- diamond cubic elemental silicon, substitutional Ti dopant, charge -1, spin 1/2, about D2d symmetry, nucleus: Si with 4 Si at 2.35 to 2.36 Å, 5.95 Å from the atom with the most spin, mean of 4 alike: r2SCAN on HSE06 geometries (remark: sensitive to the k-mesh) net spin on the atom (in its Voronoi cell) 0.000 electrons
- β-trisilicon tetranitride, Cr on the Si site, charge 0, spin 1, about Cs symmetry, nucleus: Si with 4 N at 1.73 Å, 3.04 Å from the atom with the most spin: DD-PBE0 on HSE06 geometries net spin on the atom (in its Voronoi cell) 0.004 electrons
- monoclinic HfO2 [P21/c], interstitial Hf, charge -1, spin 1/2, about C1 symmetry, nucleus: Hf with 7 O at 2.12 to 2.28 Å and 1 Hf at 2.65 Å, 2.65 Å from the atom with the most spin: PBEsol on HSE06 geometries net spin on the atom (in its Voronoi cell) 0.175 electrons
- alpha-quartz SiO2 [P3221], Hf on Si's site next to interstitial O, charge -1, spin 1/2, about C1 symmetry, nucleus: Si with 5 O at 1.65 to 1.79 Å, 1.79 Å from the atom with the most spin: PBEsol on HSE06 geometries net spin on the atom (in its Voronoi cell) -0.008 electrons
- 4H-SiC [P63mc], Fe on Si's site, 4H polytype, charge 0, spin 2, on the hexagonal site of Si, about Cs symmetry, nucleus: Fe with 4 C at 1.98 Å, part of the defect and with the most spin: HSE06 net spin on the atom (in its Voronoi cell) 3.647 electrons, net s spin on the atom (in its PAW sphere) 0.024 electrons, net p spin on the atom (in its PAW sphere) 0.091 electrons, net d spin on the atom (in its PAW sphere) 3.407 electrons